{"compound": "oxygen vacancy with 2 incorporated fluorine atoms near the interface of amorphous HfO2 on amorphous SiO2", "system": "at a depth of 0.3 Å in amorphous HfO2 from interface 1", "method": "r2SCAN", "remark": "one site in one model; a lower structure may be missing; not checked against measurements", "binding energy (positive if bound) relative to 2 separate atoms of interstitial F 4.8 Å into the amorphous SiO2 (Fermi level at the VBM of amorphous HfO2) [eV]": 5.64}